Calculated properties

Task: estimate the r2SCAN meta-GGA result for orthorhombic LaCoGa4 in Pmma.
Answer: reflectivity for light of wavelength 450 nm 54 %, reflectivity for light of wavelength 550 nm 58 %, reflectivity for light of wavelength 633 nm 60 % and reflectivity for light of wavelength 650 nm 60 %

Q: What does r2SCAN meta-GGA give for orthorhombic NaLiZnP2O7 in C2221?
A: The hole mass parallel to the c-axis is 2.9 m₀, the hole mass along the a-axis is 10 m₀ and the mh* along b is 14 m₀.